Calculated properties

crystal & symmetry & functional & result \\
\hline
La2RuAgGa & P21/m & r2SCAN meta-GGA & Ru-site V$_{zz}$ -13.6 ×10²¹ V/m²; η$_{Q}$(Ru) 0.21; absolute value of the nuclear quadrupole coupling constant of ruthenium 151 MHz; highest-frequency Ru NQR line 44.9 MHz; Ag-site V$_{zz}$ 7.38 ×10²¹ V/m²; η$_{Q}$(Ag) 0.02 \\
Pb$_{2}$Cs$_{2}$Se$_{3}$ & C2/c, #15 & r²SCAN+rVV10 & Cs-site V$_{zz}$ 4.81 ×10²¹ V/m²; η$_{Q}$(Cs) 0.53; absolute value of the nuclear quadrupole coupling constant of cesium 0.399 MHz; highest-frequency Cs NQR line 0.083 MHz; Pb-site V$_{zz}$ -21.4 ×10²¹ V/m²; η$_{Q}$(Pb) 0.28 \\
Al$_{2}$HgS$_{4}$ & I$\bar{4}$, #82 & r2SCAN meta-GGA & S-site V$_{zz}$ -7.71 ×10²¹ V/m²; η$_{Q}$(S) 0.23; absolute value of the nuclear quadrupole coupling constant of sulfur 12.9 MHz; highest-frequency S NQR line 6.53 MHz \\
Cd$_{2}$BaCs$_{3}$Cl$_{9}$ & P$\bar{3}$m1, #164 & r²SCAN+rVV10 & Ba-site V$_{zz}$ -5.89 ×10²¹ V/m²; η$_{Q}$(Ba) 0.00; absolute value of the nuclear quadrupole coupling constant of barium 33.6 MHz; highest-frequency Ba NQR line 16.8 MHz; Cd-site V$_{zz}$ 0.41 ×10²¹ V/m²; η$_{Q}$(Cd) 0.00 \\
indium(III) fluoride (InF$_{3}$) & R$\bar{3}$c, #167 & r2SCAN meta-GGA & In-site V$_{zz}$ -1.48 ×10²¹ V/m²; η$_{Q}$(In) 0.00; absolute value of the nuclear quadrupole coupling constant of indium 27.6 MHz; highest-frequency In NQR line 4.60 MHz; F-site V$_{zz}$ 12.0 ×10²¹ V/m²; η$_{Q}$(F) 0.27 \\
NbTiBiO$_{6}$ & P$\bar{3}$1c, #163 & r2SCAN meta-GGA & O-site V$_{zz}$ 3.54 ×10²¹ V/m²; η$_{Q}$(O) 0.28; absolute value of the nuclear quadrupole coupling constant of oxygen 2.19 MHz; highest-frequency O NQR line 0.647 MHz \\
Pd12Al3Sb & P4/mmm & r2SCAN meta-GGA & Sb-site V$_{zz}$ 4.13 ×10²¹ V/m²; η$_{Q}$(Sb) 0.00; absolute value of the nuclear quadrupole coupling constant of antimony 54.2 MHz; highest-frequency Sb NQR line 16.3 MHz \\
Zr$_{4}$Sc$_{2}$N$_{3}$S$_{3}$ & C2/c, #15 & r2SCAN meta-GGA & Sc-site V$_{zz}$ 0.39 ×10²¹ V/m²; η$_{Q}$(Sc) 0.41; absolute value of the nuclear quadrupole coupling constant of scandium 2.07 MHz; highest-frequency Sc NQR line 0.435 MHz \\
Fe$_{2}$CdBr$_{8}$ & C2/m, #12 & r²SCAN+U+rVV10 & Cd-site V$_{zz}$ 2.19 ×10²¹ V/m²; η$_{Q}$(Cd) 0.79; Fe-site V$_{zz}$ -4.07 ×10²¹ V/m²; η$_{Q}$(Fe) 0.53 \\
VNa$_{6}$F$_{8}$ & Fm$\bar{3}$m, #225 & r²SCAN+U & Na-site V$_{zz}$ 0.41 ×10²¹ V/m²; η$_{Q}$(Na) 0.50; absolute value of the nuclear quadrupole coupling constant of sodium 1.04 MHz; highest-frequency Na NQR line 0.539 MHz; V-site V$_{zz}$ 0.00 ×10²¹ V/m² \\
FeP$_{5}$O$_{15}$ & P2$_{1}$/m, #11 & r²SCAN+U+rVV10 & Fe-site V$_{zz}$ -1.70 ×10²¹ V/m²; η$_{Q}$(Fe) 0.17 \\
FeSb$_{4}$O$_{12}$ & P1, #1 & r²SCAN+U & Fe-site V$_{zz}$ 4.29 ×10²¹ V/m²; η$_{Q}$(Fe) 0.57 \\
Al$_{2}$Zn$_{3}$S$_{6}$ & R3, #146 & r2SCAN meta-GGA & Zn-site V$_{zz}$ -4.16 ×10²¹ V/m²; η$_{Q}$(Zn) 0.46; absolute value of the nuclear quadrupole coupling constant of zinc 12.3 MHz; highest-frequency Zn NQR line 3.54 MHz \\
C$_{4}$H$_{5}$BrN$_{2}$S & Pca2$_{1}$, #29 & r²SCAN+rVV10 & S-site V$_{zz}$ -19.6 ×10²¹ V/m²; η$_{Q}$(S) 0.99; absolute value of the nuclear quadrupole coupling constant of sulfur 32.9 MHz; highest-frequency S NQR line 18.9 MHz; Br-site V$_{zz}$ -6.24 ×10²¹ V/m²; η$_{Q}$(Br) 0.72 \\
Fr$_{3}$Br$_{2}$F & Cmcm, #63 & r²SCAN+rVV10 & F-site V$_{zz}$ 0.25 ×10²¹ V/m²; η$_{Q}$(F) 0.44 \\
ScYBa$_{3}$S$_{6}$ & R$\bar{3}$c, #167 & r²SCAN+rVV10 & Sc-site V$_{zz}$ -0.92 ×10²¹ V/m²; η$_{Q}$(Sc) 0.00; absolute value of the nuclear quadrupole coupling constant of scandium 4.91 MHz; highest-frequency Sc NQR line 1.05 MHz; S-site V$_{zz}$ 0.80 ×10²¹ V/m²; η$_{Q}$(S) 0.44 \\
cubic double perovskite WCdSr$_{2}$O$_{6}$ & - & r2SCAN meta-GGA & Sr-site V$_{zz}$ 0.00 ×10²¹ V/m²; Cd-site V$_{zz}$ 0.00 ×10²¹ V/m²; W-site V$_{zz}$ 0.00 ×10²¹ V/m²; O-site V$_{zz}$ 1.49 ×10²¹ V/m²; η$_{Q}$(O) 0.00; absolute value of the nuclear quadrupole coupling constant of oxygen 0.922 MHz \\
MoBr2Cl2 & C2/m & r²SCAN+U+rVV10 & Mo-site V$_{zz}$ 14.9 ×10²¹ V/m²; η$_{Q}$(Mo) 0.39; absolute value of the nuclear quadrupole coupling constant of molybdenum 7.90 MHz; highest-frequency Mo NQR line 2.30 MHz; Cl-site V$_{zz}$ -10.6 ×10²¹ V/m²; η$_{Q}$(Cl) 0.73 \\
AcAlP$_{2}$O$_{8}$ & C2/m, #12 & r2SCAN meta-GGA & Al-site V$_{zz}$ -1.93 ×10²¹ V/m²; η$_{Q}$(Al) 0.04; absolute value of the nuclear quadrupole coupling constant of aluminum 6.83 MHz; highest-frequency Al NQR line 2.05 MHz; Ac-site V$_{zz}$ -42.6 ×10²¹ V/m²; η$_{Q}$(Ac) 0.04 \\
CuRhNiBa & R3m, #160 & r2SCAN meta-GGA & Ba-site V$_{zz}$ -16.8 ×10²¹ V/m²; η$_{Q}$(Ba) 0.00; absolute value of the nuclear quadrupole coupling constant of barium 95.9 MHz; highest-frequency Ba NQR line 47.9 MHz; Ni-site V$_{zz}$ -5.63 ×10²¹ V/m²; η$_{Q}$(Ni) 0.00 \\
Be$_{2}$Pt$_{3}$Ce & P6/mmm, #191 & r2SCAN meta-GGA & Be-site V$_{zz}$ -0.26 ×10²¹ V/m²; η$_{Q}$(Be) 0.00; absolute value of the nuclear quadrupole coupling constant of beryllium 0.337 MHz; highest-frequency Be NQR line 0.168 MHz \\
AgCuHgSnS4 & I-4 & r2SCAN meta-GGA & Ag-site V$_{zz}$ 1.46 ×10²¹ V/m²; η$_{Q}$(Ag) 0.00; Cu-site V$_{zz}$ -1.82 ×10²¹ V/m²; η$_{Q}$(Cu) 0.00; absolute value of the nuclear quadrupole coupling constant of copper 9.69 MHz; highest-frequency Cu NQR line 4.85 MHz \\
SrYPd10 & Pmmm & r2SCAN meta-GGA & Sr-site V$_{zz}$ 4.87 ×10²¹ V/m²; η$_{Q}$(Sr) 0.14; absolute value of the nuclear quadrupole coupling constant of strontium 35.9 MHz; highest-frequency Sr NQR line 5.97 MHz; Y-site V$_{zz}$ 8.77 ×10²¹ V/m²; η$_{Q}$(Y) 0.08 \\
rhodium sesquisulfide (Rh$_{2}$S$_{3}$) & R$\bar{3}$c, #167 & r2SCAN meta-GGA & Rh-site V$_{zz}$ 1.23 ×10²¹ V/m²; η$_{Q}$(Rh) 0.00; S-site V$_{zz}$ -5.46 ×10²¹ V/m²; η$_{Q}$(S) 0.18; absolute value of the nuclear quadrupole coupling constant of sulfur 9.15 MHz; highest-frequency S NQR line 4.60 MHz \\
Pb$_{2}$SrRb$_{3}$F$_{9}$ & P$\bar{3}$m1, #164 & r2SCAN meta-GGA & Sr-site V$_{zz}$ -5.63 ×10²¹ V/m²; η$_{Q}$(Sr) 0.00; absolute value of the nuclear quadrupole coupling constant of strontium 41.5 MHz; highest-frequency Sr NQR line 6.92 MHz; Pb-site V$_{zz}$ 3.82 ×10²¹ V/m²; η$_{Q}$(Pb) 0.00 \\
Tl$_{3}$AsSeS$_{3}$ & P6$_{3}$, #173 & r²SCAN+rVV10 & Se-site V$_{zz}$ 43.6 ×10²¹ V/m²; η$_{Q}$(Se) 0.00; S-site V$_{zz}$ 19.4 ×10²¹ V/m²; η$_{Q}$(S) 0.14; absolute value of the nuclear quadrupole coupling constant of sulfur 32.5 MHz; highest-frequency S NQR line 16.3 MHz \\
Cu2MnSiS4 & Pmn21 & r2SCAN meta-GGA & Cu-site V$_{zz}$ -1.48 ×10²¹ V/m²; η$_{Q}$(Cu) 0.87; absolute value of the nuclear quadrupole coupling constant of copper 7.86 MHz; highest-frequency Cu NQR line 4.40 MHz; Mn-site V$_{zz}$ 1.92 ×10²¹ V/m²; η$_{Q}$(Mn) 0.13 \\
C$_{15}$H$_{10}$CsNO$_{5}$ & P2$_{1}$, #4 & r²SCAN+rVV10 & Cs-site V$_{zz}$ -15.2 ×10²¹ V/m²; η$_{Q}$(Cs) 0.31; absolute value of the nuclear quadrupole coupling constant of cesium 1.26 MHz; highest-frequency Cs NQR line 0.267 MHz; N-site V$_{zz}$ -6.68 ×10²¹ V/m²; η$_{Q}$(N) 0.04 \\
AgSrSb & P6$_{3}$/mmc, #194 & r²SCAN+rVV10 & Sb-site V$_{zz}$ -12.6 ×10²¹ V/m²; η$_{Q}$(Sb) 0.00; absolute value of the nuclear quadrupole coupling constant of antimony 165 MHz; highest-frequency Sb NQR line 49.6 MHz \\
Fe3(PO4)2·8H2O & C2/m & r²SCAN+U+rVV10 & P-site V$_{zz}$ 1.55 ×10²¹ V/m²; η$_{Q}$(P) 0.34 \\
Nd2CdGe2 & P4/mbm & r2SCAN meta-GGA & Cd-site V$_{zz}$ -3.65 ×10²¹ V/m²; η$_{Q}$(Cd) 0.00; Ge-site V$_{zz}$ -11.2 ×10²¹ V/m²; η$_{Q}$(Ge) 0.31; absolute value of the nuclear quadrupole coupling constant of germanium 53.3 MHz; highest-frequency Ge NQR line 8.81 MHz \\
Al$_{3}$AgMg$_{2}$ & P6$_{3}$/mmc, #194 & r2SCAN meta-GGA & Mg-site V$_{zz}$ -0.19 ×10²¹ V/m²; η$_{Q}$(Mg) 0.00; absolute value of the nuclear quadrupole coupling constant of magnesium 0.901 MHz; highest-frequency Mg NQR line 0.270 MHz; Ag-site V$_{zz}$ -4.52 ×10²¹ V/m²; η$_{Q}$(Ag) 0.00 \\